Formula; Space group; System; Method; Remark; Theoretical largest gap near EF [eV]; Theoretical occupied-unoccupied gap [eV]; measured
LaCuSe2; P21/c; P substituting for Se (3-fold site), 1 in 16; vdW-DF-cx; -; 0.917; 0.000; -
K4NbO12Ta3; Im-3m, no. 229; substitutional vanadium impurity at the Ta site, sublattice concentration 1/6; PBEsol; -; 2.062; 2.062; -
Ag2O3 (silver(III) oxide); Fdd2, no. 43; -; DD-RSH-CAM; -; 2.021; 2.021; -
Rb2ZnP2Se6; P-1; -; HISS; -; 3.139; 3.139; -
AlCsTe2; I4/mcm, no. 140; -; HSE06; -; 2.759; 2.759; -
pyrite-type cobalt phosphosulfide; -; substitutional O impurity at the S site (OS), sublattice concentration 1/8; DD-RSH-CAM; -; 2.227; 2.227; undoped CoPS (pyrite-type derivative, tetragonal): band gap = 0.4 eV (298 K)
C8Si7Sn; Pmm2, no. 25; substitutional Ge impurity at the Si site (GeSi) (site 5 of 5), 14.3% Ge doping; HISS+SOC; -; 2.402; 2.402; -
B2CdGeO6; R-3, no. 148; substitutional In impurity at the B site (InB), sublattice concentration 1/8; DD-PBE0; -; 5.692; 5.692; -
Ag2CdSnTe4; I-42m, no. 121; -; GW (G0W0 from r2SCAN); -; 0.367; 0.367; -
Sr2CaPbS4; P2/m; -; HSE06; -; 3.119; 3.119; -
CdSnSCl2; Cmcm; Se substituting for Cl, 1 in 12; LDA; doubtful: the moment doesn't fit the electron count, so bands are partly filled on this k-mesh; 1.948; 0.000; undoped CdSnSCl2 (orthorhombic): band gap = 2.87 eV
AlCaLiN2; P21/c, no. 14; -; PBEsol; -; 2.729; 2.729; -